The carbon–carbon complex (CSi–CSi) in β-Si3N4 (space group No. 176) (charge state -2, Cs symmetry) was studied in PBEsol at r2SCAN's lattice (remark: further local modes may be missing), where its ⟨d(C–N)⟩ (other C of the defect pair, 3 neighbors, 84-site cell, 1 k-point) equals 1.467 Å and its mean separation of one of the defect's two carbon atoms from 3 neighbouring nitrogen atoms in a cell of 84 lattice sites sampled at one k-point equals 1.468 Å.
thermal ALD of NiSi2 on Si-terminated NiSi2(111) from Ni(CH2CHCH2)Cp, then SiH4, then H2 (doses: 10 Pa for 2 s then 100 Pa for 10 s then 100 Pa for 10 s, with 5 s purges) was studied in a mean-field microkinetic model on r2SCAN+rVV10//rev-vdW-DF2 (worse than guessing on published processes) (remark: this model missed its lab check; growth from the precursor alone may be false; the model has no sink for the precursor's carbon, so any that stays limits growth; a dose's limit may be the assumed depth at some temperatures), where its lower bound of the atomic layer deposition temperature window, scanned over 50–400 °C equals 350 °C.